Neutral Pdᵢ in SrPd₂InSi (#129) (30-atom cell) was studied in HISS, where its DOS near E_F (about ±0.4 eV) equals 0.394 states/eV per atom. Within r2SCAN+D3(BJ)-ATM, neutral S_Te (next to 3 Hf) in HfSnS₃Te (#8) (24-atom cell) is found to have a DOS near E_F (about ±0.4 eV) of 0.061 states/eV per atom.